Calculated properties

According to rev-vdW-DF2, SiOC(CH3)(CHC(CH3)(O)) adsorbed on Rh(211) has a nearest surface Rh distance from adsorbate C of 2.14 angstrom, a nearest surface Rh distance from adsorbate O of 2.04 angstrom, a nearest surface Rh distance from adsorbate Si of 2.35 angstrom, a length of the longest C-C bond within the adsorbed species of 1.52 angstrom, a maximum C–O bond distance in the adsorbate of 1.43 angstrom and an oxygen–silicon bond length in the adsorbate of 1.68 angstrom.
According to rev-vdW-DF2, adsorbed CH3CNCH3 on Al/Rh-terminated RhAl(110) has a nearest surface Rh distance from adsorbate C of 2.03 angstrom, a nearest surface Al distance from adsorbate N of 1.97 angstrom, a nearest surface Rh distance from adsorbate N of 2.37 angstrom, a d(C–C) in the adsorbate of 1.50 angstrom and a maximum C–N bond distance in the adsorbate of 1.47 angstrom.